LiPt₅ (space group P4/mmm)
functional: PET-OMat-S (machine-learned potential)
formation energy from the elements: -0.2 eV/atom

Na₂Cs₂OAt₂ (space group I4/mmm)
functional: r²SCAN+D3(BJ)
formation energy from the elements: -1.5 eV/atom

Zn₃PbTeSSe₂ (space group Cm)
functional: PET-OMat-S (machine-learned potential)
formation energy from the elements: -0.5 eV/atom

RbKNa2Se2 (space group P4mm)
functional: PBEsol
formation energy from the elements: -1.1 eV/atom

CsCu4P3 (space group R-3m)
functional: MACE-MPA-0 (machine-learned potential)
formation energy from the elements: -0.1 eV/atom

Cu₂Sn₂AsBiSb₂ (space group C2)
functional: PBEsol
formation energy from the elements: 0.1 eV/atom

Cu₂ZrYGe₂ (space group P6̄m2)
functional: SOGGA11
formation energy from the elements: -0.7 eV/atom

Zn₃CdMgS₅ (space group R3m)
functional: LDA
formation energy from the elements: -1.0 eV/atom

half-Heusler PdScSb
functional: vdW-DF-cx
formation energy from the elements: -1.0 eV/atom

Cu₂BaTe₂ (space group I4/mmm)
functional: r2SCAN
formation energy from the elements: -0.8 eV/atom

MgZnGaAl2 (space group I4mm)
functional: PBEsol+D3
formation energy from the elements: -0.1 eV/atom

Ni₂RhSc (space group P4/mmm)
functional: PBEsol
formation energy from the elements: -0.5 eV/atom

ZnCuBa₂ (space group R3m)
functional: rev-vdW-DF2
remark: doubtful: it includes the strain energy of another functional's geometry
formation energy from the elements: -0.1 eV/atom

Mg2CdZn2S5 (space group I-4m2)
functional: LDA
remark: doubtful: it includes the strain energy of another functional's geometry
formation energy from the elements: -1.1 eV/atom

AgCu₂Au₃ (space group C2/m)
functional: r2SCAN
formation energy from the elements: 0.0 eV/atom

Mo2Ru3Cu2Rh (space group Amm2)
functional: PBEsol
formation energy from the elements: 0.0 eV/atom